Calculated properties

We ran r2SCAN+rVV10 on NiGa2Sb3 (Pm) and found that its net magnetization is 0.0 μB/atom.
When Pt4Si (I4/mmm) is calculated with r²SCAN, the net magnetization is 0.0 μB/atom.
When Lu2MoFe3 (R-3m) is calculated with r²SCAN, the mean atomic volume is 16 A^3/atom.
We ran r²SCAN on AgGeF3 (Pnma) and found that its formation energy from the elements is -1.9 eV/atom.
When MoN(10-11) surface (P3m1) is calculated with r²SCAN, the specific surface energy is 2.2 J/m².
In experiments on SiO2 (phase not stated), the band gap is 8.8 eV. We ran HSE on SiO2 (Cmc21) and found that its calculated VBM–CBM gap is 7.7 eV.
When Cu3RuO4 (Pnnm) is calculated with r²SCAN, the formation energy from the elements is -0.8 eV/atom.
We ran r²SCAN on BaCu3O4 (Cmmm) and found that its calculated VBM–CBM gap is 0.6 eV.
We ran r2SCAN+rVV10 on ZnGa2HfS6 (P-1) and found that its mean atomic volume is 21 A^3/atom.
We ran r2SCAN+U+rVV10 on Cr2SnO5 (R-3m) and found that its maximum magnetic moment on an individual atom is 2.42 Bohr magnetons, its magnetization is 0.00 T and its min(E_non-FM) − E_FM is -23 meV per magnetic atom.
When TaNb2N5 (Cmcm) (against: water) is calculated with G0W0 from r2SCAN, the calculated G0W0 band gap is 1.58 eV.
We ran r²SCAN on BaMn2N2 (I4/mmm) and found that its calculated density is 6.28 g/cm³, its energy above the lowest-energy combination of other phases is 12 meV/atom and its crystal binding energy relative to isolated atoms is 4.28 eV/atom.
When CdZn2TeSe2 (Cmc21) is calculated with r2SCAN+rVV10, the formation energy from the elements is -0.7 eV/atom.
We ran PET-MAD, on structures that it relaxed and DFT didn't on the (001) surface of NiP (Pbca) (remark: on (001), nearest to P) and found that its H2 dissociation barrier starting from the gas-phase molecule, with energies and relaxed structures from a machine-learned interatomic potential is 0.63 eV and its MLIP transition-state energy for H2 dissociation on MLIP-relaxed structures is 0.63 eV.
When In3O4 (R-3m) is calculated with r²SCAN, the mean atomic volume is 14 A^3/atom.
When Cu2NbO4F (P21/c) is calculated with r²SCAN, the calculated smallest direct band-gap energy E_g,dir is 0.54 eV.